First-principles data

We ran r2SCAN on HSE06 geometries on F_O-F_O in ferroelectric orthorhombic hafnium(IV) oxide (charge +1, spin 1/2, on the O site with 3 Hf at a mean 2.10 Å and the O site with 3 Hf at a mean 2.10 Å, about C1 symmetry, nucleus: Hf with 7 O at 2.04 to 2.27 Å, 5.8 Å from the atom with the most spin) (remark: hardly checked against measurements for such a metal; this charge is never the stable one; the electron may be partly the host's own; the orbital term is left out, and may be large; the isotropic part lacks core polarization) and found that its ¹⁷⁷Hf isotropic hyperfine parameter a_iso is 13.6 MHz and its ¹⁷⁷Hf dipolar HFC A_dip (A∥ = A_iso + 2A_dip) is 0.38 MHz. When V_O-Hf_La in hexagonal lanthanum sesquioxide (charge -3, spin 1, on the O site with 4 La at a mean 2.39 Å, about Cs symmetry, nucleus: Hf with 3 O at 2.04 Å, part of the defect, 3.44 Å from the atom with the most spin) is calculated with HSE06 (remark: hardly checked against measurements for such a metal; the ground state is unsure; the isotropic part lacks core polarization), the ¹⁷⁷Hf isotropic hyperfine parameter a_iso is -79.2 MHz and the ¹⁷⁷Hf dipolar HFC A_dip (A∥ = A_iso + 2A_dip) is -3.31 MHz. We ran DD-PBE0 on HSE06 geometries on Y_Zr-F_O in ordered Hf0.5Zr0.5O2 [Pc, #7] (polar orthorhombic phase, Hf and Zr in alternate (001) planes, charge +1, spin 1/2, on the O site with 1 Hf and 2 Zr at a mean 2.11 Å, about C1 symmetry, nucleus: Hf with 7 O at 2.04 to 2.22 Å, 2.17 Å from the atom with the most spin) (remark: a lower, rearranged state exists; the isotropic part lacks core polarization) and found that its ¹⁷⁷Hf isotropic hyperfine parameter a_iso is -19.5 MHz and its ¹⁷⁷Hf dipolar HFC A_dip (A∥ = A_iso + 2A_dip) is -0.66 MHz. We ran PBEsol on HSE06 geometries on Ge on Si's site next to Hf on Si's site in α-quartz SiO2 [P3221] (charge -1, spin 1/2, about C1 symmetry, nucleus: Hf with 5 O at 1.92 to 2.55 Å, part of the defect, 3.14 Å from the atom with the most spin) (remark: a lower, rearranged state exists; the isotropic part lacks core polarization) and found that its ¹⁷⁷Hf isotropic hyperfine parameter a_iso is 7.18 MHz and its ¹⁷⁷Hf dipolar HFC A_dip (A∥ = A_iso + 2A_dip) is 0.31 MHz. When Hf_Ga-Be_Ga in beta-gallium sesquioxide [C2/m, #12] (charge +1, spin 1/2, on the Ga site with 4 O at a mean 1.84 Å and the Ga site with 6 O at a mean 2.00 Å, about C1 symmetry, nucleus: Hf with 6 O at 2.02 to 2.13 Å, part of the defect, 4.68 Å from the atom with the most spin) is calculated with DD-PBE0 on HSE06 geometries (remark: the isotropic part lacks core polarization), the ¹⁷⁷Hf isotropic hyperfine parameter a_iso is 0.04 MHz and the ¹⁷⁷Hf dipolar HFC A_dip (A∥ = A_iso + 2A_dip) is 0.04 MHz. When Hf_Zr-Ga_Zr in monoclinic zirconium(IV) oxide [P2_1/c, #14] (charge 0, spin 1/2, about C1 symmetry, nucleus: Hf with 7 O at 2.04 to 2.27 Å, part of the defect, 5.76 Å from the atom with the most spin) is calculated with r2SCAN on HSE06 geometries (remark: a lower, rearranged state exists; the isotropic part lacks core polarization), the ¹⁷⁷Hf isotropic hyperfine parameter a_iso is -0.15 MHz and the ¹⁷⁷Hf dipolar HFC A_dip (A∥ = A_iso + 2A_dip) is 0.01 MHz. When H_i-F_O in hafnium(IV) silicate [I4_1/amd, #141] (charge +1, spin 1/2, about C1 symmetry, nucleus: Hf with 8 O at 2.11 to 2.27 Å, 4.11 Å from the atom with the most spin) is calculated with DD-PBE0 on HSE06 geometries (remark: this charge is never the stable one; the isotropic part lacks core polarization), the ¹⁷⁷Hf isotropic hyperfine parameter a_iso is 7.58 MHz and the ¹⁷⁷Hf dipolar HFC A_dip (A∥ = A_iso + 2A_dip) is 0.84 MHz. When Si_Al-Hf_Al in aluminium nitride (charge +1, spin 1/2, about C1 symmetry, nucleus: Hf with 5 N at 2.02 to 2.76 Å, part of the defect and with the most spin) is calculated with DD-PBE0 on HSE06 geometries (remark: hardly checked against measurements for such a metal; sensitive to the k-mesh; rough, as it's sensitive to the k-mesh; the orbital term is left out, and may be large; the isotropic part lacks core polarization), the ¹⁷⁷Hf isotropic hyperfine parameter a_iso is 6.91 MHz and the ¹⁷⁷Hf dipolar HFC A_dip (A∥ = A_iso + 2A_dip) is -7.81 MHz.